Relaxed structures from a DFT study of an In vacancy near the interface of Al2O3 on In0.5Ga0.5As(110)

They can include metastable forms and reference structures, such as a clean host or a free molecule. Learned potentials proposed many of the starting structures, and made any amorphous part.

A periodic cell (Al120As108Ga60H8In47O180, charge -3), relaxed in HSE06:
523
Lattice="11.849 12.4576 0 -11.849 12.4576 0 0.4713 -0.3127 30.4117" pbc="T T T"
As 7.398 8.313 0.152
As -4.544 8.378 0.176
As 1.688 16.62 0.171
As 1.588 20.75 0.211
As 1.654 8.299 0.263
As 1.706 12.499 0.295
As 7.77 12.405 0.405
As -4.089 16.564 0.364
As 7.677 16.797 0.491
Ga 3.09 18.72 0.532
Ga -2.207 2.678 0.624
H 0.796 4.304 0.59
Ga 8.923 10.217 0.591
As -10.123 12.615 0.618
Ga -2.791 14.373 0.631
Ga -2.969 18.92 0.606
Ga -2.923 10.064 0.73
Ga -3.037 6.563 0.756
As -4.113 12.317 0.837
Ga -9.134 10.323 0.892
Ga 2.797 10.366 0.897
Ga 2.853 14.617 0.905
Ga 2.878 6.327 1.012
Ga -8.941 14.714 1.089
H 8.815 13.075 1.313
H -3.287 12.323 2.111
In 6.136 8.334 2.443
In 0.248 16.626 2.358
In 0.207 20.777 2.44
As -1.379 5.952 2.453
In 0.119 8.088 2.498
In -5.799 8.257 2.479
In 0.196 12.383 2.457
In 6.128 12.428 2.457
In -5.669 16.628 2.503
In 6.081 16.694 2.544
As -1.418 18.684 2.521
In -0.054 0.186 2.624
As -1.376 10.265 2.621
As 4.504 10.377 2.631
As -1.342 14.518 2.597
As 4.563 14.541 2.633
As 4.404 18.69 2.632
As -1.422 22.827 2.558
As 4.581 6.24 2.715
As -7.462 10.3 2.672
In -5.994 12.413 2.722
As -7.31 14.625 2.831
As -1.191 2.496 2.854
As 1.583 4.139 4.31
Ga -2.766 6.191 4.502
As 1.76 8.214 4.578
As -4.209 8.252 4.581
As 7.67 8.284 4.585
Ga -2.847 10.316 4.641
Ga 9.03 10.37 4.609
As 1.737 12.405 4.604
As 7.655 12.442 4.603
As -10.155 12.463 4.638
Ga -2.83 14.483 4.628
Ga 9.049 14.53 4.607
As -4.153 16.588 4.631
As 1.716 16.577 4.572
As 7.648 16.602 4.642
Ga -2.794 18.675 4.615
As 1.686 20.724 4.623
Ga 3.056 6.059 4.745
Ga 3.09 10.31 4.679
Ga -8.841 10.367 4.74
As -4.234 12.411 4.684
Ga 3.112 14.5 4.66
Ga 3.085 18.665 4.679
Ga -8.883 14.632 4.816
In 0.164 4.1 6.514
In 0.123 8.219 6.626
In 0.103 -0.002 6.712
As -1.494 2.06 6.75
As -1.478 6.158 6.657
In -5.795 8.245 6.673
In 6.069 8.254 6.671
As -1.466 10.317 6.697
As 4.472 10.331 6.732
In 0.131 12.389 6.672
In 6.066 12.419 6.683
As -1.466 14.466 6.704
As 4.454 14.49 6.747
In 0.126 16.549 6.652
In -5.793 16.553 6.702
In 6.058 16.573 6.7
As -1.463 18.633 6.708
As 4.442 18.636 6.742
In 0.092 20.736 6.682
As -1.482 22.819 6.703
As 4.483 6.178 6.752
As -7.401 10.324 6.754
In -5.819 12.412 6.778
As -7.405 14.492 6.804
As 1.653 4.087 8.729
Ga -2.825 6.15 8.747
As 1.694 8.229 8.734
Ga 3.055 6.138 8.771
As -4.204 8.23 8.767
As 7.65 8.239 8.77
Ga -8.788 10.322 8.807
Ga -2.842 10.309 8.76
Ga 3.074 10.297 8.78
Ga 8.997 10.335 8.762
As -10.16 12.397 8.807
As -4.212 12.388 8.839
As 1.701 12.379 8.777
As 7.626 12.409 8.802
Ga -8.808 14.489 8.846
Ga -2.834 14.454 8.783
Ga 3.059 14.466 8.802
Ga 9.024 14.475 8.818
As -4.198 16.529 8.784
As 1.684 16.541 8.772
As 7.635 16.541 8.804
Ga -2.839 18.614 8.781
Ga 3.053 18.626 8.777
As 1.685 20.705 8.763
As 4.447 6.132 10.808
In -5.802 8.212 10.847
In 0.101 8.222 10.812
In 6.034 8.207 10.835
As -1.508 10.299 10.843
As 4.46 10.295 10.839
In -5.828 16.502 10.839
As 4.45 18.601 10.817
In 0.097 20.7 10.84
As -1.518 22.772 10.847
As -1.509 1.992 10.932
In 0.105 4.057 10.854
As -1.498 6.137 10.865
As -7.391 10.292 10.854
In -5.835 12.392 10.907
In 0.117 12.363 10.867
In 6.021 12.396 10.877
In 11.955 12.38 10.891
As -7.442 14.449 10.917
As -1.49 14.44 10.874
As 4.414 14.453 10.891
In 0.11 16.516 10.873
In 6.027 16.513 10.865
As -1.486 18.599 10.872
As 1.725 4.048 12.939
Ga -2.918 6.095 12.916
Ga 3.088 6.122 12.854
As 1.734 8.208 12.859
As 7.578 8.185 12.95
Ga -8.702 10.279 12.947
Ga -2.969 10.313 12.854
Ga 3.144 10.271 12.93
Ga 8.877 10.321 12.858
As 1.747 12.329 12.941
Ga -2.899 14.411 12.93
As 1.752 16.523 12.934
Ga -2.921 18.554 12.905
Ga 3.107 18.603 12.872
As 1.731 20.677 12.886
As -4.274 8.182 12.974
As -10.116 12.325 12.961
As -4.325 12.383 13.036
As 7.516 12.389 13.027
Ga -8.765 14.417 13.025
Ga 3.097 14.425 13.004
Ga 8.951 14.421 13.002
As -4.289 16.49 12.953
As 7.55 16.493 12.998
In -0.015 8.182 14.793
As -1.577 10.24 14.842
In -0.027 20.668 14.815
As -1.512 6.062 14.949
In 0.02 12.28 14.9
In 11.867 12.279 14.932
As -1.38 14.447 14.893
As -1.518 18.535 14.937
As -1.608 22.712 14.861
As -1.405 1.972 15.004
In 0.158 4.041 15.035
As 4.342 6.125 14.969
As -7.344 10.295 15.04
As 4.5 10.287 15.032
In -5.908 16.499 15.044
In 0.16 16.522 14.995
As 4.344 18.581 15.008
In -5.841 8.164 15.105
In 6.001 8.153 15.059
In 5.98 16.513 15.13
As -7.419 14.396 15.152
As 4.43 14.416 15.156
In 6.181 12.391 15.346
In -5.652 12.384 15.374
Ga 2.553 6.329 16.683
Ga 2.523 18.81 16.697
Ga 2.782 9.938 16.766
Ga -9.065 9.986 16.781
Ga -2.878 10.263 16.934
As -4.01 16.326 16.884
Ga -2.85 6.053 17.036
Ga 8.934 10.262 16.957
As -10.19 12.234 16.972
As 1.652 12.203 16.971
Ga -9.039 14.413 17.04
Ga 2.786 14.391 17.022
As 7.9 16.311 16.976
Ga -2.884 18.499 16.999
As 1.089 8.21 17.07
Ga -2.414 14.297 17.12
As 1.082 20.701 17.085
As -4.249 8.12 17.231
As 7.551 8.089 17.203
As 1.457 4.159 17.319
Ga 9.554 14.226 17.318
As 1.42 16.59 17.305
As -3.997 12.425 17.443
As 7.79 12.423 17.454
H 3.523 9.493 18.214
H -8.333 9.587 18.204
H -4.782 16.337 18.178
O 3.554 6.659 18.277
H 7.112 16.409 18.262
O 3.527 19.102 18.29
O -1.524 22.462 18.338
O -1.512 9.952 18.357
O -1.28 15.164 18.432
O -1.113 2.805 18.47
O -1.922 17.959 18.794
O -1.882 5.561 18.867
O -8.467 13.949 18.883
O 3.379 13.92 18.902
Al -0.638 16.747 18.933
Al -0.549 4.407 19.081
O -1.37 12.823 19.111
O 10.465 12.939 19.059
O -6.838 16.585 19.118
O 5.005 16.563 19.12
Al -0.75 11.291 19.193
Al 10.983 11.351 19.268
Al -9.738 12.597 19.33
Al 2.105 12.587 19.325
Al 3.844 5.368 19.418
Al 3.878 8 19.399
Al 3.838 17.815 19.423
Al 3.858 20.431 19.424
O -6.575 9.046 19.517
O -5.992 11.831 19.514
Al 7.057 8.475 19.681
Al -4.779 8.556 19.706
O 5.261 9.113 19.665
Al -2.076 9.126 19.821
O 8.077 9.887 19.782
O 0.884 11.125 19.76
O -3.083 20.117 19.833
Al -2.099 21.563 19.773
O 0.78 23.655 19.799
O -3.074 7.714 19.876
Al -0.677 1.817 19.985
O -3.792 10.004 19.96
Al -0.815 14.217 19.987
Al -7.793 15.175 19.965
Al 4.043 15.176 19.964
O 1.122 1.409 20.242
O 2.835 4.139 20.223
Al -6.978 10.654 20.186
O -8.666 11.279 20.233
O 6.331 11.607 20.155
O 2.822 16.575 20.2
Al -2.833 18.488 20.227
Al -2.837 6.073 20.273
O 2.317 8.369 20.337
O 3.284 11.281 20.276
O 1.046 13.784 20.269
O -5.882 14.777 20.345
O 2.306 20.882 20.319
O 0.756 5.715 20.448
O 4.58 6.646 20.424
O 5.963 14.787 20.416
Al -5.591 16.495 20.389
Al 6.254 16.518 20.391
O 0.815 18.268 20.442
O 4.569 19.083 20.438
O -4.48 5.417 20.536
Al 4.941 10.652 20.486
Al -5.563 13.083 20.546
O -4.48 17.856 20.512
Al 1.986 10.097 20.591
O -0.815 16.067 20.637
Al 1.89 22.598 20.612
O -0.882 3.607 20.73
O -0.605 20.988 20.722
O -0.548 8.509 20.755
O 10.08 10.766 20.829
Al 6.381 13.182 20.825
Al 0.84 7.394 20.922
O -1.617 10.726 20.855
Al 8.143 11.219 20.859
Al 0.832 19.925 20.939
Al -3.361 11.212 21.111
O -3.873 12.905 21.108
O 8.099 13.013 21.186
Al 1.7 17.133 21.443
Al 1.72 4.629 21.501
O -5.068 7.983 21.453
O 6.757 7.969 21.459
Al -5.922 6.401 21.582
Al 5.909 6.376 21.579
O 3.574 14.574 21.622
O -1.434 13.713 21.701
O 10.703 13.653 21.721
Al 1.873 14.248 21.745
O -8.241 14.606 21.651
Al 1.9 1.813 21.777
O -1.948 18.412 21.806
O -1.968 5.95 21.868
O -6.674 10.193 21.912
O -6.42 17.034 21.865
O 5.41 17.021 21.864
O -6.544 12.831 21.969
Al -0.68 22.401 22.038
Al -0.564 9.92 22.073
O 1.26 9.948 22.199
O 5.041 10.233 22.247
O 5.322 12.893 22.151
Al -1.499 16.691 22.156
O 1.134 22.341 22.18
Al -1.557 4.218 22.25
Al 9.074 13.887 22.312
Al -3.239 13.987 22.36
O 1.207 15.688 22.448
O 1.19 3.224 22.508
O 7.79 10.512 22.5
Al -5.271 9.335 22.595
Al 6.509 9.256 22.637
O -3.972 10.585 22.636
O 8.819 15.633 22.624
O -2.963 15.777 22.609
O 2.68 5.43 22.745
O 0.629 7.097 22.74
O 2.633 17.932 22.705
O 0.588 19.59 22.744
O -10.437 12.969 22.849
Al -0.459 12.929 22.933
O 1.369 12.968 22.883
Al -6.855 14.386 22.9
Al -1.165 7.166 23.015
Al -7.096 11.545 23.017
Al 4.828 14.449 22.98
Al -1.196 19.636 22.976
Al 11.516 12.879 23.095
O 5.181 19.071 23.148
O 5.193 6.608 23.166
O -5.039 14.586 23.189
O -1.475 21.348 23.234
O -1.386 8.895 23.261
O -0.789 11.284 23.329
Al 4.316 17.513 23.315
Al 4.387 4.991 23.366
O 11.074 11.242 23.372
Al 4.815 11.673 23.379
O -8.716 11.077 23.548
O -0.583 16.892 23.638
O -0.644 4.366 23.731
Al 1.973 9.656 23.788
O 8.984 12.929 23.794
Al 1.998 22.211 23.759
Al 2.005 6.597 23.94
O 2.912 8.182 23.913
O -2.929 12.984 23.854
O 6.524 14.512 23.873
Al 1.979 19.127 23.905
O 2.918 20.696 23.874
Al 8.029 11.422 24.039
O -7.42 15.797 24.046
Al -4.196 15.904 24
O 4.297 15.883 24.008
O 4.039 13.243 24.13
Al 7.714 15.821 24.117
O -5.692 8.707 24.179
O 3.147 10.963 24.154
O -5.79 11.469 24.195
O -7.588 13.207 24.171
O -0.552 14.103 24.25
Al 0.589 15.51 24.201
Al 0.564 2.919 24.326
O 6.185 8.703 24.252
Al -4.03 11.558 24.302
O 6.335 11.806 24.316
Al -9.374 12.732 24.307
O -0.641 1.554 24.404
Al 4.548 7.615 24.439
Al 2.302 12.956 24.426
Al 4.547 20.124 24.393
O -1.69 6.671 24.601
O 6.991 17.246 24.637
O -1.743 19.105 24.565
Al -1.165 10.109 24.654
O -5.029 17.188 24.715
Al -1.075 22.502 24.671
O 2.112 2.046 24.844
O 3.653 5.976 24.926
O 2.074 14.663 24.902
O 3.605 18.471 24.883
O 0.655 21.953 24.9
O 0.675 9.711 24.952
O -2.994 10.324 25.049
O 8.968 10.321 25.048
Al -2.083 13.964 25.084
Al -0.589 17.773 25.207
Al -0.551 5.293 25.271
Al 6.294 13.336 25.263
O -3.062 15.409 25.319
O 0.949 6.384 25.406
Al 9.603 13.77 25.355
O 8.883 15.407 25.385
O 0.932 18.798 25.373
Al -6.37 12.579 25.503
Al -8.192 15.093 25.494
Al 3.725 15.147 25.503
O -9.95 11.909 25.679
O 0.242 16.254 25.796
O 0.34 3.805 25.862
Al -5.267 8.444 25.878
O -4.562 12.577 25.94
Al 6.543 8.432 25.969
Al 3.248 11.018 26.017
O 1.992 12.26 26.028
O -4.277 6.98 26.069
Al -2.53 7.018 26.127
O -6.955 8.029 26.139
O 7.865 12.998 26.05
O -4.343 19.383 26.127
Al -2.59 19.408 26.092
O 4.829 8.083 26.163
O 4.878 11.16 26.292
O 5.098 14.223 26.288
Al 6.886 17.746 26.287
O -7.027 14.05 26.437
Al -5.076 17.713 26.363
O -1.085 10.329 26.452
O -7.209 11.305 26.468
Al 3.811 17.981 26.584
O -0.936 22.837 26.554
O 2.986 3.891 26.669
Al 3.752 5.524 26.653
O 3.013 16.356 26.671
O -1.661 18.033 26.697
Al 0.814 22.201 26.707
O -1.549 5.71 26.755
Al 0.641 9.925 26.81
Al 8.945 10.039 26.828
Al -2.898 10.065 26.827
O -1.798 13.851 26.783
O 2.595 21.985 26.789
O 2.487 9.672 26.86
O -4.768 9.758 26.944
O 7.147 9.729 26.972
Al -8.961 11.325 26.96
O 10.13 13.962 27.033
O 5.388 17.787 27.044
Al -2.971 15.418 27.133
Al 1.217 19.148 27.122
O 5.32 5.389 27.211
Al 1.181 6.794 27.162
Al 9.017 15.512 27.217
Al 1.338 16.055 27.166
O -2.348 20.776 27.162
Al 1.328 3.625 27.333
O -2.408 8.358 27.267
O 2.901 6.918 27.446
O 2.925 19.282 27.436
Al 3.736 8.531 27.523
O -4.224 16.644 27.504
O 7.745 16.77 27.494
O 0.315 20.579 27.531
Al 3.772 20.884 27.468
O 0.3 8.259 27.609
Al -6.176 10.566 27.74
Al 5.734 10.653 27.701
Al -4.151 12.652 27.66
Al 1.749 12.768 27.821
O 0.911 14.409 27.794
O 9.111 11.418 27.918
Al 7.979 12.786 27.874
O 0.727 17.61 27.916
O 0.763 5.263 27.997
O -2.869 11.462 27.964
O 0.499 11.453 27.984
Al 4.993 13.643 28.042
O 1.03 23.54 27.975
O 3.411 12.99 28.127
O 0.944 2.105 28.177
O 6.262 12.29 28.204
O -8.711 12.687 28.159
Al -7.1 13.491 28.155
O -3.947 14.304 28.157
Al -0.805 14.276 28.173
O -1.48 3.621 28.291
Al 10.942 11.177 28.298
O 8.017 14.475 28.318
O -1.545 15.893 28.268
Al -1.018 17.574 28.279
Al -0.989 5.265 28.371
O -5.742 12.19 28.376
O -7.172 9.43 28.545
O 4.754 9.483 28.538
Al -1.169 20.603 28.548
Al -0.846 1.906 28.612
Al -1.209 8.255 28.613
Al -1.177 11.469 28.711
Al -10.483 12.771 28.736
Al -5.018 15.603 28.836
Al 6.937 15.798 28.88
O 11.397 12.68 29.049
O 5.417 15.004 29
O -6.545 14.837 29.085
O -1.368 18.965 29.281
O -1.236 22.166 29.342
O -1.353 6.653 29.363
O -1.199 13.147 29.434
O -1.308 9.827 29.456
H 4.641 18.442 29.799
As 2.621 3.939 30.301
